LAK on r2SCAN geometries predicts that an O atom (bonded to 1 In and 2 Ga; 2.93 Å from the defect) at an O vacancy holding two H (charge 0; as two H on metals; the missing O was bonded to 2 In and 1 Zn; nearest metals In at 2.0 Å, Zn at 2.1 Å, In at 2.1 Å, Zn at 3.6 Å and Zn at 3.6 Å) in amorphous InGaZnO4 of low density (5.53 g/cm³) (remark: such values missed their lab check; a learned potential made the glass) has a quadrupole coupling C_Q of ¹⁷O of 5.16 MHz.